Q: What does r2SCAN meta-GGA give for Ga2Al2N3As [P3m1] (at 5 GPa)?
A: The N(E) within ~0.2 eV of E_F is 0.131 states/eV per atom.

Task: estimate the DFT-LDA result for BeZn2HgTe4 (beryllium zinc mercury telluride) [P-42m, #111].
Answer: E_form -0.29 eV/atom

Q: What does HSE06 hybrid DFT give for Ta3Ir6Cu2Au [Immm]?
A: The N(E) within ~0.4 eV of E_F is 0.342 states/eV per atom and the excess enthalpy over a mechanical mixture of I4/mmm TaIr2Cu and I4/mmm TaIr2Au is 0.595 meV atom⁻¹.

Task: estimate the SCAN+rVV10 result for Na2CuPS4 [I-4].
Answer: computed smallest direct gap 2.450 eV

Task: estimate the SCAN+rVV10 result for SrMg2BiSb (strontium magnesium bismuth antimonide) [Cmcm, #63] (remark: doubtful: the gap is so narrow that the bands may be inverted).
Answer: hole effective mass (harmonic mean over directions) 0.271 m_e

Task: estimate the GFN1-xTB (tight binding) result for Bi2SnSe2Te2 [R3m, #160] ((0001) in-plane biaxial strain of +0.8%).
Answer: wavenumber of the lowest-lying optical phonon at the Brillouin zone centre (negative if imaginary) 28.20 cm-1

Q: What does r2SCAN meta-GGA give for Ba2ZnF6 (barium zinc fluoride) [P-3m1, #164]?
A: The lattice parameter along the a axis is 5.789 angstrom, the lattice constant c is 4.496 angstrom, the density is 5.779 g/cm3 and the avg. NN distance r_NN is 2.189 angstrom.

Q: What does r2SCAN meta-GGA give for Ag2SrGeSi [I4mm, #107]?
A: The phonon-induced electrical resistivity parallel to the basal plane at 300 K is 13.78 micro-ohm cm, the ρ_c (phonon-limited, 300 K) is 8.494 micro-ohm cm, the EPC constant λ is 0.275 and the electronic mean free path at T = 300 K is 14.14 nm.